First-principles data

GFN1-xTB (tight binding) predicts that Nb2S3Se in P3m1 has a near-Fermi-level density of states (DOS, window half-width ≈ 0.4 eV) of 1.021 states/eV per atom.

DFT (PBE) gives WMoGe<sub>2</sub>Si<sub>2</sub> in Cm, #8 (-3% biaxial strain in the (010) plane, other dimensions held) a near-Fermi-level density of states (DOS, window half-width ≈ 0.4 eV) of 0.168 states/eV per atom, a strain energy per atom of 42.55 meV/atom and a mean in-plane stress (negative in compression) of -16.79 GPa.

r2SCAN meta-GGA gives Ta<sub>4</sub>WZr<sub>2</sub>C<sub>7</sub> in Cm, #8 a near-Fermi-level density of states (DOS, window half-width ≈ 0.4 eV) of 0.267 states/eV per atom.

rSCAN gives LiFeSbO<sub>4</sub> in Pnma, #62 (remark: not the ground state) a near-Fermi-level density of states (DOS, window half-width ≈ 0.4 eV) of 0.226 states/eV per atom, a near-E<sub>F</sub> spin polarization of -64.10 % and a max. atomic spin moment m<sub>s</sub> of 3.867 Bohr magnetons.

DFT (PBEsol) predicts that TaNbP2 in P-6 has a near-Fermi-level density of states (DOS, window half-width ≈ 0.4 eV) of 0.398 states/eV per atom.

DFT (PBEsol) predicts that Zr<sub>10</sub>AlPb<sub>6</sub>Sn in P-31m, #162 (+2.25% uniaxial strain along [11-20]) has a near-Fermi-level density of states (DOS, window half-width ≈ 0.4 eV) of 0.616 states/eV per atom, a strain energy per atom of 5.669 meV/atom and a longitudinal stress in uniaxial tension (+) or compression (−) of 3.623 GPa.

AM05 gives Ge<sub>3</sub>Si<sub>2</sub>C in Cm, #8 (+4.5% shear strain between [001] and [010]) (remark: doubtful: the cells may differ in a second way, such as a distortion that only some of them made, so their differences needn't come from the stated change) a near-Fermi-level density of states (DOS, window half-width ≈ 0.4 eV) of 0.096 states/eV per atom.

DFT (PBEsol) gives HfRu<sub>2</sub>IrO<sub>8</sub> in Pmmm, #47 a near-Fermi-level density of states (DOS, window half-width ≈ 0.4 eV) of 0.562 states/eV per atom.

r2SCAN meta-GGA gives LaRu<sub>4</sub>P<sub>12</sub> in Im-3, #204 (-1.5% biaxial strain in the (001) plane) a near-Fermi-level density of states (DOS, window half-width ≈ 0.4 eV) of 0.156 states/eV per atom.

r2SCAN meta-GGA predicts that Hf<sub>2</sub>Si<sub>4</sub>C<sub>5</sub> in R-3m, #166 has a near-Fermi-level density of states (DOS, window half-width ≈ 0.4 eV) of 0.184 states/eV per atom.

rev-vdW-DF2 predicts that Ag<sub>2</sub>Co<sub>2</sub>AlGaO<sub>6</sub> in Pmm2, #25 (no spin) has a near-Fermi-level density of states (DOS, window half-width ≈ 0.4 eV) of 0.467 states/eV per atom.

DFT (PBEsol) predicts that alpha-Ti<sub>3</sub>C<sub>2</sub>Si (+0.8% biaxial strain in the (0001) plane) has a near-Fermi-level density of states (DOS, window half-width ≈ 0.4 eV) of 0.305 states/eV per atom, a strain energy per atom of 1.875 meV/atom and a mean in-plane stress (negative in compression) of 3.264 GPa.

DFT-LDA predicts that HfZr<sub>2</sub>NbO<sub>8</sub> in P-4m2, #115 (-0.75% biaxial strain in the (001) plane) (remark: doubtful: the average over energy may be far from the value at the Fermi level itself, and can even change the other way) has a near-Fermi-level density of states (DOS, window half-width ≈ 0.4 eV) of 0.260 states/eV per atom.

DFT-LDA predicts that HfNbGe<sub>2</sub>O<sub>8</sub> in P-4m2, #115 (on the lattice of HfNbTi2O8) has a near-Fermi-level density of states (DOS, window half-width ≈ 0.4 eV) of 0.167 states/eV per atom.

AM05 gives HfZrTi2Si8 in Amm2 (+2% biaxial strain in the (001) plane, other dimensions held) a near-Fermi-level density of states (DOS, window half-width ≈ 0.4 eV) of 0.297 states/eV per atom.

r2SCAN meta-GGA gives Sm-123 (Ba2SmCu3O7) in Pmmm a near-Fermi-level density of states (DOS, window half-width ≈ 0.4 eV) of 0.300 states/eV per atom, a near-E<sub>F</sub> spin polarization of 34.03 % and a max. atomic spin moment m<sub>s</sub> of 4.911 Bohr magnetons.

DFT (PBE) predicts that Ti<sub>2</sub>GeSi<sub>3</sub> in Aem2, #39 has a near-Fermi-level density of states (DOS, window half-width ≈ 0.4 eV) of 0.778 states/eV per atom.

DFT (PBEsol) predicts that Ta<sub>6</sub>NbC<sub>7</sub> in Immm, #71 has a near-Fermi-level density of states (DOS, window half-width ≈ 0.4 eV) of 0.318 states/eV per atom.

DFT (PBE) predicts that WRu<sub>3</sub>O<sub>8</sub> in R-3, #148 has a near-Fermi-level density of states (DOS, window half-width ≈ 0.4 eV) of 0.619 states/eV per atom.

DFT-LDA predicts that NbTaN<sub>2</sub> in P-6m2, #187 (P-6m2 order with 25% unlike pairs) has a near-Fermi-level density of states (DOS, window half-width ≈ 0.4 eV) of 0.126 states/eV per atom.

DFT-LDA predicts that Fe3Pt4Ni5 in Pmmm (+2.4% uniaxial strain along [001]) has a near-Fermi-level density of states (DOS, window half-width ≈ 0.4 eV) of 1.007 states/eV per atom, a near-E<sub>F</sub> spin polarization of -47.55 % and a max. atomic spin moment m<sub>s</sub> of 2.942 Bohr magnetons.

DFT-LDA gives SnCdO<sub>2</sub> in P4mm, #99 (at 3 GPa) (remark: doubtful: the average over energy may be far from the value at the Fermi level itself, and can even change the other way) a near-Fermi-level density of states (DOS, window half-width ≈ 0.4 eV) of 0.307 states/eV per atom.

DFT (PBEsol) predicts that Ti<sub>4</sub>SiN<sub>3</sub> in P6<sub>3</sub>/mmc, #194 has a near-Fermi-level density of states (DOS, window half-width ≈ 0.4 eV) of 0.434 states/eV per atom.

DFT (PBE) predicts that HfTiTaN<sub>3</sub> in P-3m1, #164 (+1.5% biaxial strain in the (0001) plane) has a near-Fermi-level density of states (DOS, window half-width ≈ 0.4 eV) of 0.386 states/eV per atom.